H interstitial in the interfacial region of amorphous SiO2 on the (-201) surface of β-Ga2O3, 0.1 Å into the β-Ga2O3 from interface 2, bonded to 1 O at charge +1, bonded to 1 Ga at charge -1 by HISS (remark: one site in one model; its depth differs with its charge; the same calculation in HSE06 missed its lab check) -> (+1/-1) charge-state transition level above the valence-band edge of β-Ga2O3 4.82 eV
W on Ga's site with added H near the interface of amorphous Al2O3 on β-Ga2O3(-201), 0.3 Å into the β-Ga2O3 from interface 1 by HISS (remark: one site in one model; not checked against measurements) -> (+1/0) charge-state transition level above the valence-band edge of β-Ga2O3 4.35 eV